| Formula | Symmetry | Case | Method | Remark | Electron affinity [eV] | measured |
|---|---|---|---|---|---|---|
| (010)-oriented monoclinic InGa<sub>2</sub>Sb<sub>3</sub> surface | Cm, #8 | film thickness 20.2 Å | DFT-PBEsol | - | 3.98 | - |
| Ta2O5 | Cmmm | (010) surface, 6.5 Å film | DFT-PBEsol | - | 3.73 | Ta2O5 (phase not stated): electron affinity 3.3 eV |
| zinc-blende AlP | F-43m | (110) surface, 7.8 Å film | r2SCAN+rVV10 | - | 4.26 | - |
| (11-20)-oriented trigonal BeCdHgSe<sub>3</sub> surface | P3m1, #156 | film thickness 8.1 Å | DFT-r2SCAN | - | 4.24 | - |
| rhombohedral ordered In<sub>0.5</sub>Ga<sub>0.5</sub>Se | R3m, #160 | atomically thin sheet, 3 ML | PBE+D3(BJ) | doubtful | 4.92 | - |
| HCdOCl | P63mc | (11-20) surface, 5.5 Å film | DFT-PBEsol | - | 4.54 | - |
| (11-20)-oriented rhombohedral Al<sub>4</sub>C<sub>3</sub> surface | - | film thickness 8.3 Å | WC | - | 3.79 | - |
| (11-20)-oriented trigonal MgHgZnS<sub>3</sub> surface | P3m1, #156 | film thickness 4.0 Å | RPBE+U | - | 3.40 | - |
| ordered InTe<sub>0.75</sub>S<sub>0.25</sub> | - | atomically thin sheet | DFT-PBE | doubtful | 3.77 | - |
| (11-20)-oriented rhombohedral ordered Ge<sub>0.25</sub>Si<sub>0.75</sub> surface | R3m, #160 | H-capped slab of thickness 15.5 Å | DFT-PBE | - | 3.69 | - |
| (0001)-oriented hexagonal Na<sub>3</sub>Bi surface | P6<sub>3</sub>/mmc, #194 | film thickness 9.6 Å | DFT-r2SCAN | - | 2.36 | - |
| YLuO3 | P3m1 | (11-20) surface, 5.4 Å film | revPBE | - | 0.80 | - |
| (11-20)-oriented trigonal Si<sub>5</sub>C surface | P3m1, #156 | film thickness 3.6 Å | DFT-PBEsol | - | 4.34 | - |
| (100)-oriented orthorhombic ordered Ge<sub>0.5</sub>Si<sub>0.5</sub>O<sub>2</sub> surface | Cmmm, #65 | film thickness 12.1 Å | PBE+D3(BJ) | - | 5.15 | - |
| GaAs | - | (10-10) film, about 10 Å thick, with Sb for the outermost As | DFT-PBE | - | 3.82 | - |
| rhombohedral BiSbSTe<sub>2</sub> | R3m, #160 | atomically thin sheet, 2 ML | PBE+D3 | doubtful | 4.00 | - |